Computed values

## strontium tin sulfide SrSnS2 (Pmn2_1), (110) surface, slab thickness = 11.7 Å
MS-B86bl results
calculated electronic band gap: 0.61 eV

## mercury zinc sulfide HgZn2S3 (R3m), (11-20) surface, slab thickness = 3.9 Å
WC results
remark: doubtful: it includes the strain energy of another functional's geometry
specific surface energy: 0.35 J/m2

## lanthanum iron aluminum oxide La2FeAlO6 (C2/m), germanium-on-aluminum substitution, 1 out of 4
r2SCAN+rVV10 results
remark: not the ground state; doubtful: it includes the strain energy of another functional's geometry
substitution energy: 4.25 eV

## zirconium titanium molybdenum selenide Zr2TiMoSe8 (C2/m)
r²SCAN results
remark: doubtful: it includes the strain energy of another functional's geometry
formation energy: -1.17 eV/atom